Formula; Space group; Case; Functional; Remark; Effective mass of electrons [m0]; lab value
YGa5Al2O12; R3; -; vdW-DF; -; 0.31; -
In₃GaO₆; R32, rhombohedral; +1.5% biaxial strain in the (10-10) plane; PBEsol; -; 0.15; -
Al₂AsSb; P4̄m2, tetragonal; -; PBE; -; 0.11; -
Sn₉Si₃O₁₆; C222, orthorhombic; +3% biaxial strain in the (001) plane, other dimensions held; PBEsol; doubtful; 0.54; -
SrLaGaO₄; I4mm, tetragonal; -; PBE+D3; -; 0.70; -
TiO2; P42/nmc; on the lattice of HfO2; PBE; -; 0.71; unstrained TiO2 (anatase, I41/amd): electron mass = 1 m_e (smallest effective mass, slightly oxygen-deficient)
HfZrO4; I41/a; +1% biaxial strain in the (001) plane; TPSS; -; 0.83; -
GeSi2N4; Pm; +2% biaxial strain in the (001) plane; PBE; -; 0.39; -
SrCaPI; Pmm2, orthorhombic; -; PBE+D3(BJ); -; 0.32; -
defect chalcopyrite ZnGa₂S₄; -; -; r2SCAN; -; 0.25; -
NaMgBO₃; C2/c, monoclinic; -; PBEsol; -; 0.46; -
Au₂BiScO₄; P3̄m1, trigonal; on the lattice of Au2BiGaO4; vdW-DF-cx; -; 0.41; -
CsRbSn₂Br₆; P4/mmm, tetragonal; -; PBE; -; 0.14; -
LuGa₃O₆; Cm, monoclinic; -; PBEsol; doubtful: it relaxed to a cell whose proportions differ from the given one's by over 8%; 0.28; -
Ga2AlPAs2; Imm2; -0.5% biaxial strain in the (001) plane; mBJ; -; 0.13; -
Cd₆SeSTe₄; P3, trigonal; -2.4% uniaxial strain along [1-100]; PBE; -; 0.06; -
rutile SnO₂; -; -2% uniaxial strain along [100]; PBE+D3; -; 0.17; unstrained SnO2 (P42/mnm): electron mass = 0.3 m_e (density-of-states)
InAlPSb; P-4m2; -; r2SCAN; -; 0.10; -
NaLaTi₂O₆; Pmm2, orthorhombic; at 7.5 GPa; r2SCAN; doubtful; 0.62; -
Na₂AgSbBr₆; Fm3̄m, cubic; -; r2SCAN; -; 0.28; -
C40 CrSi₂; -; +2.4% uniaxial strain along [0001]; r2SCAN; -; 0.88; unstrained CrSi2 (C40, P6222): electron mass = 7 m_e (density-of-states, approximate)
BaPbTi₂O₆; Pmm2, orthorhombic; -1.5% biaxial strain in the (100) plane; r2SCAN; doubtful: it relaxed to a cell whose proportions differ from the given one's by over 8%; 0.74; -
Zr2N2S; P63/mmc; +1.5% shear strain between [1-100] and [11-20]; PBEsol; -; 0.42; -
InGaAl₈As₁₀; Cm, monoclinic; +1% biaxial strain in the (100) plane; PBE; -; 0.08; -